At the SCAN level, Zr2Nb2Pd in I4/mmm shows a cell volume per atom of 18.9 Å^3/atom. According to r²SCAN, Li2BaSnO4 in I-42m has a calculated bandgap of 3.32 eV.